DFT results

Within DFT (r2SCAN), an O atom (bonded to 2 In and 1 Zn; to 1 In and 2 Zn without the defect; 2.58 Å from the defect) at an O vacancy holding two H (charge 0; as two H on metals; the missing O was bonded to 2 Ga and 1 Zn; nearest metals Zn at 1.7 Å, Ga at 2.0 Å, Ga at 2.7 Å, Zn at 2.8 Å and Zn at 3.5 Å) in a-InGaZnO4 at a low density of 5.24 g/cm³ (remark: such values missed their lab check; a learned potential made the glass; includes a lasting rearrangement of the glass) is found to have a ¹⁷O quadrupole coupling C_Q (eQV_zz/h) of 3.76 MHz and an asymmetry parameter η of the electric field gradient tensor of 0.55.